First-principles data

compound; symmetry; method; result
NaYIn₂I₆ (sodium yttrium indium iodide); R3, #146; DFT (PBEsol); "elastic stiffness constant C13 11.09 GPa; elastic stiffness constant C33 14.10 GPa; elastic stiffness constant C44 5.26 GPa; ν_VRH 0.383; isotropic aggregate V_P 2.053 km/s; polycrystalline shear wave velocity 0.894 km/s"
WMo2Ta; P4/mmm; r2SCAN meta-GGA; "elastic stiffness constant C13 166.3 GPa; elastic stiffness constant C33 468.4 GPa; elastic stiffness constant C44 103.8 GPa; ν_VRH 0.305; isotropic aggregate V_P 5.497 km/s; polycrystalline shear wave velocity 2.913 km/s"
CaSnSe₂ (calcium tin selenide); R3̄m, #166; DFT (PBEsol); "elastic stiffness constant C13 40.90 GPa; elastic stiffness constant C33 84.68 GPa; elastic stiffness constant C44 44.10 GPa; ν_VRH 0.263; isotropic aggregate V_P 4.318 km/s; polycrystalline shear wave velocity 2.450 km/s"
CrGa₂O₄ (chromium gallium oxide); P3̄m1, #164; rVV10; "elastic stiffness constant C13 48.16 GPa; elastic stiffness constant C33 71.10 GPa; elastic stiffness constant C44 32.40 GPa; maximum site-projected spin moment 2.909 μB; ν_VRH 0.322"
Ni₂CuSi (nickel copper silicide); I4/mmm, #139; DFT (PBEsol); "elastic stiffness constant C13 203.3 GPa; elastic stiffness constant C33 256.9 GPa; elastic stiffness constant C44 115.5 GPa; direction-averaged Drude plasma frequency 6.613 eV; intraband plasma energy for polarisation parallel to the basal plane 5.635 eV; unscreened plasma frequency along c 8.226 eV"
ZnCd₂Se₂Te; I4̄m2, #119; DFT-LDA; "elastic stiffness constant C13 49.85 GPa; elastic stiffness constant C33 72.44 GPa; elastic stiffness constant C44 24.93 GPa; ν_VRH 0.352; isotropic aggregate V_P 3.729 km/s; polycrystalline shear wave velocity 1.784 km/s"
Mg₄ZnSe₅ (magnesium zinc selenide); R3m, #160; DFT (PBEsol); "elastic stiffness constant C13 33.86 GPa; elastic stiffness constant C33 85.10 GPa; elastic stiffness constant C44 13.61 GPa; ν_VRH 0.351; isotropic aggregate V_P 4.450 km/s; polycrystalline shear wave velocity 2.131 km/s"
In2SrF4; I4/mmm; DFT-LDA; "elastic stiffness constant C13 24.36 GPa; elastic stiffness constant C33 50.71 GPa; elastic stiffness constant C44 23.99 GPa; ν_VRH 0.266"